Calculated properties

formula; case; functional; mean length of the stretching bonds [Å]
α-cristobalite SiO2(101) with 4.9 single silanols per nm²; "band of the C-O stretch of CO bonded to Ru (the higher in wavenumber of 2 such; one mode per cell) at the reacting site before the step O-Ru(C5H5)(CO)2* + H2O → O-Ru(OH)(CO)2* + CpH (earlier: RuCpEt(CO)2 binds at O-H and loses Et as C2H6), 1.6 nm² cell"; rev-vdW-DF2; 1.157